At the transition-state theory on r²SCAN+rVV10 level, the reaction O-[C4H12NSi]* + MoCl5 → O-MoCl4* + [C4H12NSi]Cl at a full inhibitor layer of bis(dimethylamino)dimethylsilane (bound by SiMe2(NMe2)2 + H* → SiC4H12N* + C2H7N; 0.7 per nm²) on methylated amorphous SiO2 with 2.8 Si-CH3/nm² and 1.4 OH/nm² (model of SiOCH) (cell footprint 1.45 nm², gas pressure set to 10 Pa) (remark: not checked against measurements; one patch of a glass that a learned potential made; the adsorbed precursor is ionized, so this holds only at about one per cell; the slab may have a lower form; with estimated vibrations) shows a log10 of net reaction events per site per second at 250 °C, disregarding competing reactions of -20.4, a log10 of net reaction events per site per second at 400 °C, disregarding competing reactions of -16.1 and a log10 of net reaction events per site per second at 550 °C, disregarding competing reactions of -13.3.